First-principles data

We ran rev-vdW-DF2 on AlH2(iPr-amd) adsorbed on Al/Cu-terminated η2-CuAl(001) (axes b < c < a) (iPr-amd: N,N'-diisopropylacetamidinate) and found that its longest Al-N bond length within the adsorbate is 2.07 Å, its longest C-N bond length within the adsorbate is 1.50 Å and its longest Al-H bond length within the adsorbate is 1.75 Å.